Computed values

When a T-phase (P42/nmc) Hf₀.₅Zr₀.₅O₂ (001) film with 6 layers of metal ions and vacuum on both sides (hkl relative to a 3.6 Å × 3.6 Å × 5.2 Å cell, alternating Hf and Zr cation planes, each surface covered with 2 HCl per 26 Å² cell) is calculated with r²SCAN+rVV10 (remark: the same calculation in HSE06 missed its lab check; sensitive to the arrangement of H; the k-mesh can miss a band edge), the ionisation energy from the bulk band edge (mean of both faces) is 9.22 eV.
We ran one-shot HSE06 on r²SCAN+rVV10 orbitals and geometries on a Pca2_1 ZrO₂ (100) slab in vacuum (8 cation layers) (bulk P along [001], H₂O surface density of 2 per 26 Å² on each of the two faces) (remark: this method missed its lab check; sensitive to the arrangement of H; the k-mesh can miss a band edge) and found that its ionisation energy from the bulk band edge (mean of both faces) is 7.04 eV.
We ran r²SCAN+rVV10 on a T-phase (P42/nmc) HfO₂ (001) film with 8 layers of metal ions and vacuum on both sides (indexed with a = 3.6 Å, b = 3.6 Å, c = 5.2 Å, no adsorbates) (remark: not checked against measurements; the k-mesh can miss a band edge) and found that its E_vac − E_VBM averaged over both surfaces is 7.68 eV, its electron affinity referenced to the mean vacuum level of the two surfaces is 3.47 eV and its theoretical band gap (counting any surface states) is 4.21 eV.